{"compound": "amorphous In-Ga-Zn oxide (In:Ga:Zn = 1:3:6)", "system": "hydroxyl's O at interstitial H (charge -1; with two electrons trapped on metals)", "method": "LAK on r²SCAN geometries", "remark": "such values missed their lab check; a learned potential made the glass; some sites may ionize in a larger cell; some sites include a lasting rearrangement of the glass; most sites are probably less stable than at charge +1", "mean magnitude of the ¹⁷O quadrupolar coupling constant C_Q over the 3 sites coordinated by 1 In and 2 Zn [MHz]": 5.70, "site-averaged ¹⁷O quadrupolar coupling magnitude abs(C_Q) over 4 sites bonded to 2 Zn [MHz]": 5.86, "site-averaged ¹⁷O quadrupolar coupling magnitude abs(C_Q) over 4 sites bonded to 3 Zn [MHz]": 6.02}
{"compound": "amorphous In-Ga-Zn oxide (In:Ga:Zn = 10:1:1)", "system": "O atom (of those within 4 Å) whose 1s level changes most at interstitial H (charge -1)", "method": "r²SCAN", "remark": "such values missed their lab check; a learned potential made the glass; some sites aren't minima in HSE06; some sites include a lasting rearrangement of the glass; most sites probably have a lower form", "site-averaged ¹⁷O quadrupolar coupling magnitude abs(C_Q) over 4 sites bonded to 4 In [MHz]": 1.90}
{"compound": "a-GaZnO (Ga:Zn = 5:1)", "system": "O atom (of those within 4 Å) whose 1s level changes most at an O vacancy holding one H (charge -1; with two electrons trapped on metals)", "method": "LAK on r²SCAN geometries", "remark": "such values missed their lab check; a learned potential made the glass; some sites include a lasting rearrangement of the glass", "site-averaged ¹⁷O quadrupolar coupling magnitude abs(C_Q) over 15 sites bonded to 3 Ga [MHz]": 4.74}
{"compound": "underdense amorphous InGaZnO4 of density 4.75 g/cm³", "system": "O atom (of those within 4 Å) whose 1s level changes most at an O vacancy holding one H (charge +1)", "method": "r²SCAN", "remark": "such values missed their lab check; a learned potential made the glass; some sites include a lasting rearrangement of the glass", "average absolute ¹⁷O quadrupole coupling constant C_Q for 24 sites [MHz]": 4.05, "minimum magnitude of the ¹⁷O quadrupolar coupling constant C_Q over 24 sites [MHz]": 1.66, "maximum magnitude of the ¹⁷O quadrupolar coupling constant C_Q over 24 sites [MHz]": 5.92, "¹⁷O NQCC (C_Q) magnitude scatter (1σ, N = 24 sites) [MHz]": 1.45}
{"compound": "a-InGaZnO (In:Ga:Zn = 1:1:4)", "system": "hydroxyl's O at interstitial H (charge +1)", "method": "HSE06 on r²SCAN geometries", "remark": "such values missed their lab check; a learned potential made the glass; most sites include a lasting rearrangement of the glass", "site-averaged ¹⁷O quadrupolar coupling magnitude abs(C_Q) over 5 sites bonded to 3 Zn [MHz]": 5.37}
{"compound": "a-InGaZnO (In:Ga:Zn = 2:3:1)", "system": "O atom (of those within 4 Å) whose 1s level changes most at an O vacancy (charge 0)", "method": "LAK on r²SCAN geometries", "remark": "such values missed their lab check; a learned potential made the glass; some sites may ionize in a larger cell; some sites include a lasting rearrangement of the glass", "average absolute ¹⁷O quadrupole coupling constant C_Q for 32 sites [MHz]": 3.79, "minimum magnitude of the ¹⁷O quadrupolar coupling constant C_Q over 32 sites [MHz]": 1.04, "maximum magnitude of the ¹⁷O quadrupolar coupling constant C_Q over 32 sites [MHz]": 5.31, "¹⁷O NQCC (C_Q) magnitude scatter (1σ, N = 32 sites) [MHz]": 1.05, "mean magnitude of the ¹⁷O quadrupolar coupling constant C_Q over the 6 sites coordinated by 2 In and 1 Ga [MHz]": 4.07, "average of abs(C_Q) for oxygen-17 over the 3 sites where it is bound to 2 In, 1 Ga and 1 Zn [MHz]": 2.27}
{"compound": "a-InGaZnO (In:Ga:Zn = 3:2:1)", "system": "hydroxyl's O at interstitial H (charge -1; with two electrons trapped on metals)", "method": "LAK on r²SCAN geometries", "remark": "such values missed their lab check; a learned potential made the glass; most sites may ionize in a larger cell; some sites aren't minima in HSE06; some sites include a lasting rearrangement of the glass; most sites are probably less stable than at charge +1", "site-averaged ¹⁷O quadrupolar coupling magnitude abs(C_Q) over 3 sites bonded to 3 In [MHz]": 5.78, "mean magnitude of the ¹⁷O quadrupolar coupling constant C_Q over the 6 sites coordinated by 1 In and 1 Ga [MHz]": 6.17, "average of abs(C_Q) for oxygen-17 over the 3 sites where it is bound to 1 In, 1 Ga and 1 Zn [MHz]": 5.71}